Calculated properties

Calculations on Pb5STe4 in I4/mmm (at a pressure of 4.5 GPa) with PBEsol yield a unit-cell edge length a of 4.374 Å, a length of lattice vector c of 30.83 Å, a volumetric mass density of 8.887 g cm⁻³, a ⟨d_NN⟩ of 3.026 Å, a shortest center-to-vertex distance in the Pb coordination polyhedron of 2.853 Å and a maximum distance from Pb to its first-shell neighbors of 3.187 Å. Calculations on GeSi4C4Sn in Imm2 (biaxially strained by +1.5% in the (001) plane) with PBEsol yield a unit-cell edge length a of 3.321 Å, a unit-cell parameter b of 3.322 Å, a length of lattice vector c of 24.02 Å, a volumetric mass density of 4.409 g cm⁻³, a ⟨d_NN⟩ of 1.994 Å and a shortest center-to-vertex distance in the Sn coordination polyhedron of 2.144 Å. Calculations on TiNbN2 in P4/mmm (biaxially strained by -2.4% in the (001) plane) with PBEsol yield a unit-cell edge length a of 2.974 Å, a length of lattice vector c of 4.333 Å, a volumetric mass density of 7.311 g cm⁻³, a ⟨d_NN⟩ of 2.103 Å, a shortest center-to-vertex distance in the N coordination polyhedron of 2.103 Å and a maximum distance from N to its first-shell neighbors of 2.167 Å. Calculations on iron distannide in Fmmm (-1% uniaxial strain parallel to [001]) with PBE yield a unit-cell edge length a of 5.277 Å, a unit-cell parameter b of 9.289 Å, a length of lattice vector c of 9.309 Å, a volumetric mass density of 8.538 g cm⁻³, a ⟨d_NN⟩ of 2.743 Å and a shortest center-to-vertex distance in the Sn coordination polyhedron of 2.794 Å. Calculations on In2AlGaMg2O8 in Pm (+2% uniaxial strain parallel to [001]) with PBE yield a unit-cell edge length a of 5.785 Å, a unit-cell parameter b of 3.326 Å, a length of lattice vector c of 8.885 Å, a volumetric mass density of 5.018 g cm⁻³, a ⟨d_NN⟩ of 1.986 Å and a shortest center-to-vertex distance in the In coordination polyhedron of 2.206 Å. Calculations on ScCuOTe in Pmm2 with PBE yield a unit-cell edge length a of 3.961 Å, a unit-cell parameter b of 4.099 Å, a length of lattice vector c of 4.569 Å, a volumetric mass density of 5.644 g cm⁻³ and a ⟨d_NN⟩ of 2.204 Å. With PBE, we obtain for NaAgH2O2 in Pm a unit-cell edge length a of 3.414 Å, a unit-cell parameter b of 3.497 Å, a length of lattice vector c of 5.934 Å, a volumetric mass density of 3.961 g cm⁻³, a ⟨d_NN⟩ of 1.457 Å and an interaxial angle β in the conventional cell of 102.7 °. Calculations on SnZnO2 in Pmma with rVV10 yield a unit-cell edge length a of 5.577 Å, a unit-cell parameter b of 5.593 Å, a length of lattice vector c of 4.682 Å, a volumetric mass density of 4.914 g cm⁻³ and a ⟨d_NN⟩ of 2.088 Å.